We ran r²SCAN+rVV10 on a bilayer of PtSSe (Se-Pt-S from the bottom) on GaS with its upper layer shifted 1/6 of the cell's long diagonal from AbbA AcB stacking (stacking written bottom first, anion sites capitalized, strained to a common cell, AbbA BaC stacking sits at 1/3) (remark: not checked against measurements) and found that its ΔE_stack w.r.t. AbbA BaC is 41.80 meV per unit cell, its vertical distance between the nearest atomic planes of adjacent layers is 3.579 angstrom and its electrostatic potential offset between vacuum plateaus (top minus bottom) is -793.7 mV.